formula & space group & case & method & remark & total spin magnetic moment of the cell [Bohr magnetons] & largest single-site spin moment (m$_{max}$) [Bohr magnetons] \\
\hline
cubic barium aluminum niobate & Fm$\bar{3}$m & Sn$_{\mathrm{Nb}}$, 1-in-4 replacement & PBEsol & doubtful & 0.300 & 0.027 \\
trigonal Mg$_{3}$Zn$_{3}$S$_{4}$Se$_{2}$ & P3m1 & Sb$_{\mathrm{Zn}}$ (site 2 of 3), 1-in-12 replacement & r²SCAN+D3(BJ) & - & 1 & 0.329 \\